First-principles data

crystal & space group & functional & mean electron mass [electron masses] \\
\hline
Mg6TiSe8 & Fm-3m & r²SCAN & 1.23 \\